With HSE, we obtain for an H interstitial near the interface of fully strained In0.5Ga0.5P on GaAs(001) (z = 4.2 Å into GaAs from interface 1, at charge +1 1 As and 1 Ga neighbours, at charge -1 1 Ga neighbours) (remark: one site in one model; this method missed its lab check) an effective correlation energy U for defect charge q = 0 of -0.81 eV.